Computed values

HSE06 on r²SCAN+rVV10 geometries gives an In2S3 monolayer (α-In2Se3 prototype) (ε_biaxial = -1%, homogeneous +P to −P switching, clamped cell) (remark: not checked against measurements; not at this method's own saddle) a switching barrier of 33.03 meV per 5-atom cell.